Computed values

Calculations on the surface reaction PF₂_ads → PF_ads + F_ads on NiSi(111), Ni/Si termination with rev-vdW-DF2 (remark: the surface itself rearranges) yield a F-P distance in the transition state (breaking bond) of 1.84 Å, a magnitude of the transition state's imaginary frequency (rigid slab) of 206 cm-1, a net Bader charge on the adsorbate in the transition state of -0.78 e and a zero-point correction to the forward barrier of -0.03 eV.